CrNi3Te4 (R3m), spins parallel by r2SCAN meta-GGA -> calculated band gap 0.00 eV
Ba2Pb2Sb2O (I4/mmm) by DFT (PBEsol) -> calculated band gap 0.00 eV
intermetallic Ti3Cu4 (I4/mmm, #139), -1.2% (001) biaxial strain by DFT (PBEsol) -> calculated band gap 0.00 eV
intermetallic LiY2Cu2 (P4/mbm, #127) by DFT (PBEsol) -> calculated band gap 0.00 eV